DFT results

DFT (PBEsol) run on BaCo2Ge2 (I4/mmm) finished: theoretical density = 7.07 g cm⁻³, formation energy ΔEcp relative to the most competing phases = 1 meV atom⁻¹, electronic DOS g(EF) = 0.34 per eV per atom
optB86b-vdW run on YSb₃Te₆ (R3m) finished: theoretical density = 6.17 g cm⁻³, formation energy ΔEcp relative to the most competing phases = 12 meV atom⁻¹
DFT (r2SCAN) run on CaLa4Si3O13 (P-3) finished: theoretical density = 5.10 g cm⁻³, formation energy ΔEcp relative to the most competing phases = -41 meV atom⁻¹, cohesive energy Ec = 6.84 eV per atom
DFT (r2SCAN) run on BaCu₂Ge (Pmmn) finished: theoretical density = 6.44 g cm⁻³, formation energy ΔEcp relative to the most competing phases = 56 meV atom⁻¹, cohesive energy Ec = 3.73 eV per atom, electronic DOS g(EF) = 0.25 per eV per atom
r²SCAN+U run on zircon-type calcium chromate finished: theoretical density = 3.17 g cm⁻³, formation energy ΔEcp relative to the most competing phases = -159 meV atom⁻¹; vs experiment: density = 3.14 g/cm³ (chromatite)
DFT (r2SCAN) run on MgPt₃Ga₃ (R3̄) finished: theoretical density = 11.93 g cm⁻³, formation energy ΔEcp relative to the most competing phases = 25 meV atom⁻¹, cohesive energy Ec = 4.61 eV per atom, electronic DOS g(EF) = 0.26 per eV per atom
DFT (r2SCAN) run on cementite-type triiron boride finished: theoretical density = 7.45 g cm⁻³, formation energy ΔEcp relative to the most competing phases = 21 meV atom⁻¹, cohesive energy Ec = 5.21 eV per atom, electronic DOS g(EF) = 0.43 per eV per atom; vs experiment: Fe3B (tetragonal, I-4): density = 7.3 g/cm³ (theoretical density)
r²SCAN+rVV10 run on stannite-type silver zinc tin sulfide finished: theoretical density = 4.86 g cm⁻³, formation energy ΔEcp relative to the most competing phases = 27 meV atom⁻¹, cohesive energy Ec = 3.44 eV per atom; vs experiment: Ag2ZnSnS4 (pirquitasite, I-4): density = 4.822 g/cm³ (X-ray density, natural mineral)
DFT (r2SCAN) run on SmZn₂ (Imma) finished: theoretical density = 7.56 g cm⁻³, formation energy ΔEcp relative to the most competing phases = -45 meV atom⁻¹, electronic DOS g(EF) = 0.77 per eV per atom
vdW-DF3-opt2 run on 1T-TiSe2 (P-3m1) finished: theoretical density = 5.36 g cm⁻³, formation energy ΔEcp relative to the most competing phases = -31 meV atom⁻¹, electronic DOS g(EF) = 0.32 per eV per atom; vs experiment: density = 5.26 g/cm³ (hexagonal)
DFT (r2SCAN) run on Ca₃GeN₃ (R3̄) finished: theoretical density = 3.45 g cm⁻³, formation energy ΔEcp relative to the most competing phases = -3 meV atom⁻¹, cohesive energy Ec = 4.49 eV per atom
DFT (r2SCAN) run on In2Ti6Si2O(PO4)12 (R-3) finished: theoretical density = 3.08 g cm⁻³, formation energy ΔEcp relative to the most competing phases = -5 meV atom⁻¹, cohesive energy Ec = 5.81 eV per atom
r²SCAN+U run on GaMoO₄ (I4₁md) finished: theoretical density = 5.99 g cm⁻³, formation energy ΔEcp relative to the most competing phases = 20 meV atom⁻¹
DFT (r2SCAN) run on Cd₃Te₂S (Imm2) finished: theoretical density = 5.46 g cm⁻³, formation energy ΔEcp relative to the most competing phases = 22 meV atom⁻¹, cohesive energy Ec = 2.41 eV per atom
DFT (r2SCAN) run on BaMoTeO₅F₂ (P2₁/c) finished: theoretical density = 5.20 g cm⁻³, formation energy ΔEcp relative to the most competing phases = -15 meV atom⁻¹, cohesive energy Ec = 5.02 eV per atom
DFT (r2SCAN) run on hexagonal YGaO₃ (P6₃cm) finished: theoretical density = 5.58 g cm⁻³, formation energy ΔEcp relative to the most competing phases = 38 meV atom⁻¹, cohesive energy Ec = 6.09 eV per atom
r²SCAN+rVV10 run on CaZnTeS (R3m) finished: theoretical density = 3.69 g cm⁻³, formation energy ΔEcp relative to the most competing phases = 211 meV atom⁻¹, cohesive energy Ec = 3.67 eV per atom
DFT (r2SCAN) run on Ag₂CrF₈ (P1̄) finished: theoretical density = 4.99 g cm⁻³, formation energy ΔEcp relative to the most competing phases = 55 meV atom⁻¹, cohesive energy Ec = 3.40 eV per atom
r²SCAN+rVV10 run on AsS2 (P21) finished: theoretical density = 3.39 g cm⁻³, formation energy ΔEcp relative to the most competing phases = 18 meV atom⁻¹, cohesive energy Ec = 3.20 eV per atom
r²SCAN+U run on CaLaMnNbO₆ (Pc) finished: theoretical density = 5.48 g cm⁻³, formation energy ΔEcp relative to the most competing phases = -14 meV atom⁻¹
DFT (r2SCAN) run on AgCu2AsTe4 (I-42m) finished: theoretical density = 6.08 g cm⁻³, formation energy ΔEcp relative to the most competing phases = 16 meV atom⁻¹, cohesive energy Ec = 2.88 eV per atom, electronic DOS g(EF) = 0.16 per eV per atom
DFT (r2SCAN) run on ZrSb (P213) finished: theoretical density = 7.75 g cm⁻³, formation energy ΔEcp relative to the most competing phases = 9 meV atom⁻¹, cohesive energy Ec = 4.92 eV per atom, electronic DOS g(EF) = 0.44 per eV per atom
DFT (r2SCAN) run on orthorhombic MnNiGe finished: theoretical density = 7.81 g cm⁻³, formation energy ΔEcp relative to the most competing phases = 13 meV atom⁻¹, cohesive energy Ec = 4.23 eV per atom, electronic DOS g(EF) = 0.45 per eV per atom
DFT (r2SCAN) run on SrPtO₃ (P6₃mc) finished: theoretical density = 7.57 g cm⁻³, formation energy ΔEcp relative to the most competing phases = 67 meV atom⁻¹, cohesive energy Ec = 4.85 eV per atom
DFT (PBEsol) run on Ruddlesden–Popper Sr₃Ti₂O₇ finished: theoretical density = 5.12 g cm⁻³, formation energy ΔEcp relative to the most competing phases = -2 meV atom⁻¹
DFT (r2SCAN) run on Y₃VO₆ (Cmc2₁) finished: theoretical density = 5.13 g cm⁻³, formation energy ΔEcp relative to the most competing phases = 69 meV atom⁻¹, cohesive energy Ec = 6.92 eV per atom
DFT (r2SCAN) run on ordered Cs₀.₅K₀.₅ClO₄ (R3̄m) finished: theoretical density = 2.99 g cm⁻³, formation energy ΔEcp relative to the most competing phases = 21 meV atom⁻¹, cohesive energy Ec = 2.98 eV per atom
DFT (r2SCAN) run on rocksalt terbium monosulfide finished: theoretical density = 7.47 g cm⁻³, electronic DOS g(EF) = 0.42 per eV per atom; vs experiment: density = 7.56 g/cm³ (NaCl type)
DFT (PBEsol) run on Sr₂SnBi₂ (Immm) finished: theoretical density = 7.05 g cm⁻³, formation energy ΔEcp relative to the most competing phases = 29 meV atom⁻¹, electronic DOS g(EF) = 0.42 per eV per atom
DFT (r2SCAN) run on Ag2BeSiS4 (I-4) finished: theoretical density = 4.14 g cm⁻³, formation energy ΔEcp relative to the most competing phases = -3 meV atom⁻¹, cohesive energy Ec = 3.91 eV per atom
DFT (r2SCAN) run on Li₂ThAu₄ (I4/mmm) finished: theoretical density = 12.95 g cm⁻³, formation energy ΔEcp relative to the most competing phases = -47 meV atom⁻¹, cohesive energy Ec = 3.92 eV per atom, electronic DOS g(EF) = 0.46 per eV per atom
DFT (r2SCAN) run on InHf₄N₃ (R3m) finished: theoretical density = 12.78 g cm⁻³, formation energy ΔEcp relative to the most competing phases = 25 meV atom⁻¹, cohesive energy Ec = 6.78 eV per atom, electronic DOS g(EF) = 0.24 per eV per atom